First-principles data

Q: What does DFT (PBEsol) give for FeCo2NiB2 [Fmm2, no. 42] (-3% equibiaxial strain in (100), other strain components zero)?
A: The net moment is 0.57 μB/atom.

Q: What does DFT (PBEsol) give for K2AuAsCl6 [Fm-3m, no. 225]?
A: The energy of formation is -1.08 eV/atom.